Simulation summary

Q: What does r2SCAN+rVV10 give for As on Se's site in free-standing monolayer InSe (remark: not checked against measurements)?
A: The charge-neutral formation energy, solid As and solid Se references is 1.90 eV.

Q: What does r2SCAN+rVV10 give for the C adatom defect in free-standing monolayer MoSe<sub>2</sub> (2H phase) (remark: the same atoms are lower as another defect; not checked against measurements)?
A: The formation energy when neutral (from graphite) is 5.41 eV.

Q: What does rev-vdW-DF2 give for the Ta_W-V_Se defect pair in a free-standing 2H-WSe<sub>2</sub> monolayer (remark: a carrier spreads over the cell; a lower bound, as the guest's own compounds aren't counted; not checked against measurements)?
A: The E^f(q = 0) at the W-rich limit, Ta chemical potential set by bulk bcc Ta is 1.28 eV and the E^f(q = 0) at the Se-rich limit, Ta chemical potential set by bulk bcc Ta is 0.54 eV.

Task: estimate the HSE06 result for substitutional Ge on the S site in freestanding 2H-WS<sub>2</sub> monolayer (remark: not checked against measurements).
Answer: formation energy when neutral (from diamond-structure Ge and α-S) 3.78 eV

Q: What does r2SCAN+rVV10 give for OH on S's site in free-standing monolayer 2H-MoS2 (remark: not checked against measurements)?
A: The formation energy when neutral (from O2 gas, H2 gas and α-S) is -0.43 eV.

Task: estimate the HSE06 result for single In adatom on a freestanding 1T-PtSe<sub>2</sub> monolayer (remark: a hybrid suits the metal reservoir poorly; not checked against measurements).
Answer: neutral-state formation energy with the In chemical potential set to elemental solid In 0.90 eV

Q: What does r2SCAN+rVV10 give for CN_Te defect in free-standing single-layer 2H-MoTe<sub>2</sub> (remark: not checked against measurements)?
A: The formation energy when neutral (from graphite, N2 gas and solid Te) is 2.33 eV.

Task: estimate the r2SCAN+rVV10 result for the Sb-adatom defect on free-standing monolayer PdSe<sub>2</sub> in the pentagonal phase (remark: not checked against measurements).
Answer: neutral-state formation energy with the Sb chemical potential set to elemental solid Sb 0.89 eV

Q: What does HSE06 give for an adatom of Fe on free-standing monolayer phosphorene (remark: the same atoms are lower as another defect; a hybrid suits the metal reservoir poorly; not checked against measurements)?
A: The neutral-state formation energy with body-centred cubic iron as the reference phase is 1.59 eV.

Task: estimate the rev-vdW-DF2 result for Al-for-Hf substitution in a freestanding 1T-phase HfS<sub>2</sub> monolayer (remark: depends on the cell's size; a carrier spreads over the cell; not checked against measurements).
Answer: formation energy when neutral (from fcc Al and hcp Hf) 3.05 eV

Task: estimate the HSE06 result for Se-for-S substitution in a freestanding 1T-phase PtS<sub>2</sub> monolayer (remark: a hybrid suits the metal reservoir poorly; not checked against measurements).
Answer: formation energy of the neutral defect relative to solid Se and α-S -0.01 eV

Q: What does r2SCAN+rVV10 give for an adatom of Cl on free-standing monolayer GeS (puckered) (remark: not checked against measurements)?
A: The ΔH<sub>f</sub>(q = 0) vs Cl<sub>2</sub> gas is -0.81 eV.

Q: What does r2SCAN+rVV10 give for W on B's site in free-standing monolayer h-BN (remark: depends on the cell's size; a lower bound, as the guest's own compounds aren't counted; not checked against measurements)?
A: The E^f(q = 0) at the B-rich limit, W chemical potential set by bulk bcc W is 7.91 eV and the E^f(q = 0) at the N-rich limit, W chemical potential set by bulk bcc W is 5.22 eV.